{"compound": "Al2CoPt", "space_group": "P4/mmm", "method": "r2SCAN", "net magnetic moment μ [μ_B/atom]": 0.2}
{"compound": "Heusler MnRu2Si", "space_group": "Fm-3m", "method": "PBEsol", "net magnetic moment μ [μ_B/atom]": 0.8}
{"compound": "Fe2O9S2", "space_group": "Fdd2", "method": "r2SCAN", "net magnetic moment μ [μ_B/atom]": 0.0}
{"compound": "Ag3Cr2Mg4", "space_group": "C2/m", "method": "PBE", "net magnetic moment μ [μ_B/atom]": 0.0}
{"compound": "Ni2GeO4 (nickel germanate)", "space_group": "Fd-3m", "system": "under biaxial strain of +0.75% in the (001) plane", "method": "PBEsol", "net magnetic moment μ [μ_B/atom]": 0.6}
{"compound": "AgFe3", "space_group": "Pm-3m", "method": "PBEsol", "net magnetic moment μ [μ_B/atom]": 1.9}
{"compound": "FeLaSe3", "space_group": "R3m", "method": "PBE", "net magnetic moment μ [μ_B/atom]": 0.0}
{"compound": "FeTaP2I2", "space_group": "P-6m2", "system": "+1.6% biaxial strain in the (0001) plane, other dimensions held", "method": "PBE+D3(BJ)", "net magnetic moment μ [μ_B/atom]": 0.3}
{"compound": "Ba2CrO6Re", "space_group": "I4/mmm", "method": "PBE+U", "net magnetic moment μ [μ_B/atom]": 0.0}
{"compound": "IrRu", "space_group": "Cmmm", "method": "PBE", "net magnetic moment μ [μ_B/atom]": 0.4}
{"compound": "CCrNTi", "space_group": "Cm", "method": "LAK", "net magnetic moment μ [μ_B/atom]": 0.0}
{"compound": "Cs2FeO3Rb", "space_group": "P213", "method": "PBE+U", "net magnetic moment μ [μ_B/atom]": 0.0}
{"compound": "Co4PdPt2Rh", "space_group": "P2/m", "method": "PBEsol", "net magnetic moment μ [μ_B/atom]": 1.1}
{"compound": "NiO (nickel oxide)", "space_group": "Fm-3m", "system": "under biaxial strain of +0.8% in the (110) plane", "method": "LDA", "remark": "not the ground state", "net magnetic moment μ [μ_B/atom]": 0.0}
{"compound": "CoCsF4Rb", "space_group": "Pnma", "method": "PBE+U", "net magnetic moment μ [μ_B/atom]": 0.4}
{"compound": "La2FeAlO6", "space_group": "R-3", "system": "-0.8% biaxial strain in the (0001) plane", "method": "PBE", "net magnetic moment μ [μ_B/atom]": 0.5}
{"compound": "RhCo2Ni", "space_group": "P3m1", "method": "PBE", "net magnetic moment μ [μ_B/atom]": 1.2}
{"compound": "Co6NiPd", "space_group": "Pm", "system": "-4.5% biaxial strain parallel to (001), zero out-of-plane strain", "method": "PBEsol", "net magnetic moment μ [μ_B/atom]": 1.3}
{"compound": "Fe (iron)", "space_group": "I4/mmm", "system": "+2% biaxial strain parallel to (001), zero out-of-plane strain", "method": "vdW-DF-C09", "net magnetic moment μ [μ_B/atom]": 0.0, "measured": "Fe (bct, I4/mmm): saturation moment per atom = 2.2 μB (40 K, 0.8 nm film on MgO(001), Au capped, polarised neutron reflection)"}
{"compound": "MnBiGaTe4", "system": "sheet", "method": "rSCAN", "net magnetic moment μ [μ_B/atom]": 0.7}
{"compound": "Ba6Fe4O15Y2", "space_group": "C2", "method": "r2SCAN", "net magnetic moment μ [μ_B/atom]": 0.0}
{"compound": "CdGeMn2O6", "space_group": "P-3m1", "system": "in the unit cell of CdMn2SiO6", "method": "PBEsol", "net magnetic moment μ [μ_B/atom]": 0.8}
{"compound": "C6Fe2La3Ru6", "space_group": "Fmmm", "method": "PBE", "net magnetic moment μ [μ_B/atom]": 0.0}
{"compound": "AgMn3N", "space_group": "P-4m2", "system": "under biaxial strain of -1.5% in the (001) plane", "method": "r2SCAN", "net magnetic moment μ [μ_B/atom]": 0.0}
{"compound": "L12 Ni3Pt", "space_group": "Pm-3m", "method": "PW91", "net magnetic moment μ [μ_B/atom]": 0.6, "measured": "saturation moment per atom = 0.38 μB (Cu3Au type (L1_2), ordered, annealed, ordered; extrapolated to 0 K)"}
{"compound": "Fe2Mn3O8", "space_group": "Cmce", "method": "PBE+U", "net magnetic moment μ [μ_B/atom]": 0.1}
{"compound": "BaGeMn", "space_group": "P4/nmm", "system": "-2.4% biaxial strain parallel to (001), zero out-of-plane strain", "method": "vdW-DF-cx", "net magnetic moment μ [μ_B/atom]": 0.0}
{"compound": "BiCrO6V", "space_group": "P42nm", "method": "r2SCAN", "net magnetic moment μ [μ_B/atom]": 0.0}
{"compound": "Al3CrO6", "space_group": "R3", "system": "at 3 gigapascals", "method": "PBE", "net magnetic moment μ [μ_B/atom]": 0.3}
{"compound": "ordered FeSe0.5Te0.5", "system": "sheet", "method": "LDA", "net magnetic moment μ [μ_B/atom]": 0.0}
{"compound": "HfLa3Mn5O14", "space_group": "P321", "method": "r2SCAN", "net magnetic moment μ [μ_B/atom]": 0.9}
{"compound": "Cr3Li2MnO8", "space_group": "P63mc", "method": "PBEsol", "net magnetic moment μ [μ_B/atom]": 0.8}